Calculated properties

## Cl-covered CoSi(100) surface with Co/Si termination (atomic Cl adlayer), 1.17 nm² surface supercell
rev-vdW-DF2 results
remark: the surface itself rearranges; at best metastable in rev-vdW-DF2; lies above a mixture of thinner and denser layers in rev-vdW-DF2; may be far too high, as forms that rebuild the surface were set aside
work function at an adsorbate density of 11.9 nm⁻²: 5.72 eV
layer-averaged Bader charge of the adsorbates at a surface density of 11.9 nm⁻²: -0.60 e